Simulation summary

PET-MAD-S 1.6 (machine-learned potential) predicts that CuGa2AsTe2 (I-4m2, tetragonal) has a bulk modulus of 54 GPa.

HSE12s predicts that YC (C2/m) has a density of states within about 0.2 eV of the Fermi level of 0.530 states/eV per atom.

rVV10 gives Ti2Sn3SSe9 (P1) a lattice constant a of 3.762 Å, a lattice constant b of 7.079 Å and a lattice constant c of 14.74 Å.

PET-OMat-S (machine-learned potential) gives Cu3AgHg2Si2S8 (P1, triclinic) a bulk modulus of 66 GPa.

DFT (LDA) gives a neutral P vacancy (next to 1 Ga and 3 In) in In2Ga4P3Sb3 (P3m1, trigonal) (calculated in a cell of 48 atoms) (remark: doubtful) a net spin moment of the cell of 0.001 μB and a largest spin moment on one atom of 0.000 μB.

DFT-PBEsol predicts that Pt6AuSn (P4/mmm) has a density of states within about 0.4 eV of the Fermi level of 0.884 states/eV per atom.

PET-MAD-S 1.6 (machine-learned potential) predicts that neutral antisite Hf on the Ga sublattice in Hf2WGa2 (P4/mbm, tetragonal) (30-site supercell, all Δμ = 0 relative to the elemental phases) has a defect formation energy of 3.66 eV.

DFT (r2SCAN) predicts that Al4ZrSiO10 (Amm2, orthorhombic) has a hole mass (harmonic mean over directions) of 1.347 m_e.

hybrid DFT (HSE06) predicts that Na substituting for Ag in phi-AgIn2 (I4/mcm) (12.5% Na) has a density of states within about 0.4 eV of the Fermi level of 0.358 states/eV per atom.

DFT (LDA) predicts that a (100)-oriented ZnTe surface (P42/mnm, tetragonal) (d_slab = 14.8 Å) has an ionization energy of 5.51 eV. In experiments on ZnTe (F-43m), the ionisation energy is 5.79 eV.

HSE06+D3(BJ) gives a sheet of As (P-3m1) (1 layer) a theoretical band gap of 2.32 eV. In experiments on bulk As (amorphous), the band gap is 1.18 eV (300 K).

PET-OMat-S (machine-learned potential) gives Pb2Si4CGe5 (R3, rhombohedral) an elastic constant C44 of 4.19 GPa, a highest zone-centre vibration of the computed cell of 771.5 cm⁻¹, a Poisson's ratio (Hill average) of 0.427, a longitudinal speed of sound in a polycrystal of 3.352 km/s, a transverse speed of sound in a polycrystal of 1.198 km/s and an elastic Debye temperature of 145.8 K.

r²SCAN+D3(BJ)-ATM gives a (11-20)-oriented Sc6TeO12 surface (R-3, rhombohedral) (d_slab = 9.2 Å) an ionization energy of 5.46 eV.

rev-vdW-DF2 predicts that Ca2Pt4Zn3Ga (P-4m2, tetragonal) has a density of states within about 0.4 eV of the Fermi level of 0.332 states/eV per atom.

PBEsol+D3(BJ) gives a (100)-oriented MgZnO2 surface (P-4m2, tetragonal) (d_slab = 14.6 Å) an ionization energy of 5.55 eV.

hybrid DFT (HSE06) gives GaN a theoretical widest gap near the Fermi level of 3.200 eV and a theoretical gap between filled and empty levels of 3.200 eV. In experiments on it, the band gap is 3.42 eV (direct).

DFT (LDA) gives an Al dopant on a Sn site in Hf2SnSSe5 (P3m1, trigonal) (sublattice concentration 1/4) (remark: doubtful: it includes the strain energy of another functional's geometry) a substitution energy of -0.73 eV.

DFT-PBEsol gives a (11-20)-oriented Cd3Zn2S2Te3 surface (R3m, rhombohedral) (d_slab = 4.3 Å) an ionization energy of 5.62 eV.

DFT (r2SCAN) predicts that Cs2BaCd2Se4 (C2/m, monoclinic) has a mean electron mass of 0.27 m_e.

hybrid DFT (HSE06) gives a (100)-oriented Zr2Co2Sn surface (P4/mbm, tetragonal) (d_slab = 10.6 Å) (remark: doubtful: it includes the strain energy of another functional's geometry) a surface energy of 1.91 J/m2.

mBEEF gives a Ge dopant on an Al site (next to 6 Al, 2 Pt and 6 Ru) in Ru3PtAl4 (Pmmm, orthorhombic) (sublattice concentration 1/16) (remark: doubtful: it includes the strain energy of another functional's geometry) a substitution energy of 0.79 eV.

hybrid DFT (HSE06) gives the (001) surface of Mg2NF (I41/amd) (7.5 Å film) an ionization energy of 4.61 eV.

r²SCAN+SOC predicts that an Ag dopant on a Rh site (site 2 of 3) in La2ScRh4Si3 (C222, orthorhombic) (sublattice concentration 1/12) (remark: doubtful: it includes the strain energy of another functional's geometry) has a substitution energy of 2.28 eV.

hybrid DFT (HSE06) predicts that the (100) surface of YOs2Si2 (I4/mmm) (4.1 Å film) has a theoretical band gap of 0.00 eV.